{"formula": "dissociation of adsorbed SiHCl3 into SiCl3* and H* on Si-terminated TaSi2(10-12) bearing 7.9 CH3 per nm²", "case": "slab cell with a surface area of 1.53 nm²", "xc": "r2SCAN+rVV10//rev-vdW-DF2", "remark": "the same calculation in rev-vdW-DF2 missed its lab check on clean surfaces' barriers; the layer has a lower arrangement that the search missed; the surface itself rearranges; the barrier may be too low, as DFT didn't follow the whole path", "transition-state energy relative to the gas-phase reactant [eV]": 0.80}
{"formula": "the reaction Ru(cymene)(tmm)* → Ru(tmm)* + cymene* on Ru(0001) precovered with 10.1 H per nm²", "case": "1.59 nm² cell, cymene: p-cymene, tmm: trimethylenemethane", "xc": "optB88-vdW//rev-vdW-DF2", "remark": "the same calculation in rev-vdW-DF2 missed its lab check on clean surfaces' barriers; the search may have missed a lower arrangement of the layer; any barrier to entering the layer is left out; DFT didn't follow the whole path", "transition-state energy relative to the gas-phase reactant [eV]": -0.27}
{"formula": "reaction MoCp2Cl2* → Mo(cyclo[CCHCHCHCH])CpCl2* + H* on Mo(110) precovered with 1.7 (Cp) per nm²", "case": "slab cell with a surface area of 1.75 nm²", "xc": "rev-vdW-DF2", "remark": "this method missed its lab check on clean surfaces' barriers; the barrier may be too low, as DFT didn't follow the whole path; any barrier to entering the layer is left out", "transition-state energy relative to the gas-phase reactant [eV]": -2.27}
{"formula": "CH3OH* → CH2OH* + H* step on the (211) facet of Ir precovered with 1.6 hfac per nm²", "case": "1.82 nm² cell, hfac: hexafluoroacetylacetonate", "xc": "r2SCAN+rVV10//rev-vdW-DF2", "remark": "the same calculation in rev-vdW-DF2 missed its lab check on clean surfaces' barriers; any barrier to entering the layer is left out", "transition-state energy relative to the gas-phase reactant [eV]": -1.24}
{"formula": "reaction RuCp2* → Ru(cyclo[CCHCHCHCH])(Cp)* + H* on Al-terminated RuAl(100) precovered with 22.3 Ru per nm²", "case": "slab cell with a surface area of 1.61 nm²", "xc": "RPBE//rev-vdW-DF2", "remark": "the program warned about an electronic state; the search may have missed a lower arrangement of the layer", "transition-state energy relative to the gas-phase reactant [eV]": -2.05}
{"formula": "H transfer to the surface (Si3H8* → SiH3SiH2SiH2* + H*) on the Si-terminated (112) slab of tetragonal WSi2 with a preadsorbed Br layer of 6.4 atoms nm⁻²", "case": "slab cell with a surface area of 1.24 nm²", "xc": "optB88-vdW//rev-vdW-DF2", "remark": "the same calculation in rev-vdW-DF2 missed its lab check on clean surfaces' barriers; the layer has a lower arrangement that the search missed; the surface itself rearranges; the layer rearranges into a higher form than its reference, and a lower one may exist; the saddle is mainly another motion than the bond's breaking", "transition-state energy relative to the gas-phase reactant [eV]": 0.81}
{"formula": "cyclo[CH(CH2CH3)CH2CH2CH2CH2]_ads → cyclo[C(CH2CH3)CH2CH2CH2CH2]_ads + H_ads at the Co/Si-terminated CoSi2(110) surface", "xc": "RPBE//rev-vdW-DF2", "transition-state energy relative to the gas-phase reactant [eV]": 1.80}
{"formula": "reaction Sc(acac)3* → Sc(CH3C(O)CHC(CH2)O)(acac)2* + H* on Al/Sc-terminated Al3Sc(111) precovered with 6.9 H per nm²", "case": "2.03 nm² cell, acac: acetylacetonate", "xc": "rev-vdW-DF2", "remark": "this method missed its lab check on clean surfaces' barriers; the search may have missed a lower arrangement of the layer; any barrier to entering the layer is left out", "transition-state energy relative to the gas-phase reactant [eV]": -1.24}
{"formula": "IrF6(ad) → IrF5(ad) + F(ad) on Al/Ir-terminated IrAl(110) precovered with 7.8 × 10¹⁴ H atoms/cm²", "case": "slab cell with a surface area of 1.02 nm²", "xc": "RPBE//rev-vdW-DF2", "remark": "the layer rearranges into a higher form than its reference, and a lower one may exist", "transition-state energy relative to the gas-phase reactant [eV]": -2.70}
{"formula": "reaction AlCpI2* → AlCpI* + I* on Al/Rh-terminated RhAl(110)", "xc": "rev-vdW-DF2", "remark": "this method missed its lab check", "transition-state energy relative to the gas-phase reactant [eV]": -3.04}
{"formula": "the reaction CH3CH(CH3)OH* → CH3CH(CH2)OH* + H* on Rh(111) precovered with 2.5 Me-amd per nm²", "case": "1.57 nm² cell, Me-amd: N,N'-dimethylacetamidinate", "xc": "RPBE//rev-vdW-DF2", "remark": "any barrier to entering the layer is left out", "transition-state energy relative to the gas-phase reactant [eV]": 1.65}
{"formula": "H transfer to the surface (SiH3Cl* → SiH2Cl* + H*) on the Si-terminated (112) slab of tetragonal MoSi2 with a preadsorbed Br layer of 6.5 atoms nm⁻²", "case": "slab cell with a surface area of 1.24 nm²", "xc": "rev-vdW-DF2", "remark": "this method missed its lab check on clean surfaces' barriers; the layer has a lower arrangement that the search missed; the barrier may be too high, as the path starts above the reactants' lowest state; the surface itself rearranges; the layer rearranges into a higher form than its reference, and a lower one may exist", "transition-state energy relative to the gas-phase reactant [eV]": 0.63}
{"formula": "reaction Ni(dmap)2* → Ni(dmap)* + dmap* on Al/Ni-terminated NiAl(110) precovered with 4.9 C2H5 per nm²", "case": "1.64 nm² cell, dmap: 1-dimethylamino-2-propoxide", "xc": "optB88-vdW//rev-vdW-DF2", "remark": "the same calculation in rev-vdW-DF2 missed its lab check on clean surfaces' barriers; the layer rearranges into a higher form than its reference, and a lower one may exist; any barrier to entering the layer is left out; the saddle is mainly another motion than the bond's breaking; DFT didn't follow the whole path", "transition-state energy relative to the gas-phase reactant [eV]": -0.22}
{"formula": "the reaction SiHCl3* → SiHCl2* + Cl* on Si-terminated Mo3Si(110) precovered with 14.8 F per nm²", "case": "1.35 nm² cell", "xc": "RPBE//rev-vdW-DF2", "remark": "the layer has a lower arrangement that the search missed; the barrier may be too high, as the path starts above the reactants' lowest state; the surface itself rearranges; counts from the reactant's rearranged layer; the top may be too high, as its layer is in a higher form than the reactant's; may include a further rebuilding of the surface; a lower path may have been missed", "transition-state energy relative to the gas-phase reactant [eV]": 5.16}
{"formula": "the reaction SiH3Cl* → SiH2Cl* + H* on Si-terminated C54-TiSi2(111) precovered with 15.4 F per nm²", "case": "1.36 nm² cell", "xc": "rev-vdW-DF2", "remark": "this method missed its lab check on clean surfaces' barriers; the layer has a lower arrangement that the search missed; the barrier may be too high, as the path starts above the reactants' lowest state; the surface itself rearranges; counts from the reactant's rearranged layer; the top may be too high, as its layer is in a higher form than the reactant's; may include a further rebuilding of the surface", "transition-state energy relative to the gas-phase reactant [eV]": 1.96}
{"formula": "reaction Cu(hfac)(vtms)* → Cu(CF3C(O)CC(CF3)O)(vtms)* + H* on Al-terminated θ-CuAl2(001) precovered with 15.9 Al per nm²", "case": "1.83 nm² cell, hfac: hexafluoroacetylacetonate, vtms: vinyltrimethylsilane, SiC5H12", "xc": "RPBE//rev-vdW-DF2", "remark": "the barrier may be far too high, as the path may not begin at the reactant's lowest pose", "transition-state energy relative to the gas-phase reactant [eV]": 1.29}